According to r2SCAN+rVV10, Ga2SbP in R3m has a G-modulus of 42 GPa and an elastic modulus (E) of 105 GPa.